Compound & Space group & Method & Remark & Electron band mass [mₑ] \\
\hline
Sr$_{2}$AgAuO$_{4}$ & C2/m & r2SCAN+D4 & - & 0.36 \\
ZrPt$_{2}$S$_{2}$Se$_{4}$ & Cm & rVV10 & - & 0.36 \\
Cu$_{2}$HgBrCl$_{2}$I & P1 & GFN1-xTB (tight binding) & - & 0.31 \\
Mg2AlIn3Se8 & R-3m & DFT (r2SCAN) & - & 0.35 \\
HfSn2SiO8 & I-4m2 & rMGGAC & - & 0.35 \\
SrBiBO$_{4}$ & C2/m & DFT (r2SCAN) & doubtful & 0.80 \\
Au$_{3}$NbTe$_{4}$ & P-43m & TM & doubtful & 1.15 \\
In$_{2}$BiSbO$_{8}$ & Immm & DFT (r2SCAN) & - & 0.16 \\
NaRbS & P4$_{2}$/mmc & DFT (PBEsol) & - & 0.31 \\
LaAgCdSb2 & P3m1 & hybrid DFT (HSE06) & - & 0.28 \\
CaTlAlS$_{4}$ & Cmcm & DFT (r2SCAN) & - & 0.28 \\
BeCd$_{4}$Te$_{5}$ & I-4 & hybrid DFT (HSE06) & - & 0.12 \\
Li2BaSe2 & P-3m1 & DFT (PBEsol) & - & 0.61 \\
Be$_{4}$TeO$_{3}$ & Amm2 & mBJ & - & 0.31 \\
CsLi$_{2}$TeBr & I4mm & DFT (r2SCAN) & - & 0.39 \\
Ga$_{2}$AlBAs$_{4}$ & R3m & DFT (r2SCAN) & - & 0.11 \\
Cd$_{2}$Sn$_{3}$O$_{8}$ & C2/m & DFT (r2SCAN) & - & 0.24 \\
InAl2P2Sb & I-4m2 & DFT (LDA) & doubtful & 0.37 \\
Cs$_{2}$Rb$_{2}$Li$_{2}$BiSb & Pm & TASK & - & 0.28 \\
HgZn$_{3}$Se$_{3}$Te & Pmm2 & AM05+U & - & 0.06 \\
LiIrO$_{2}$ & P-3m1 & DFT (r2SCAN) & - & 0.77 \\
CsKPtH$_{2}$ & R3m & WC & - & 0.71 \\
RbKO & R-3m & DFT (r2SCAN) & - & 0.39 \\
Na$_{2}$PdS$_{2}$ & Immm & DFT (r2SCAN) & doubtful & 0.43 \\
NaAg$_{2}$Cl$_{3}$ & I4/mmm & hybrid DFT (HSE06) & - & 0.33 \\
AuSbS$_{2}$ & Pnma & BEEF-vdW & doubtful & 0.64 \\
InAlS3 & C2/m & BEEF-vdW & - & 0.33 \\
Cd$_{2}$Pb$_{3}$S$_{2}$Te$_{3}$ & R3m & DFT (r2SCAN) & doubtful: the gap is so narrow that the bands may be inverted & 0.66 \\
SrSnSe$_{2}$ & R-3m & DFT (PBEsol) & - & 0.20 \\
AlPGeS & P3m1 & rVV10 & - & 0.47 \\
Sr$_{2}$HfZrO$_{6}$ & Cm & SCAN+rVV10 & - & 0.48 \\
MgHgO$_{2}$ & R-3m & DFT (LDA) & - & 0.42 \\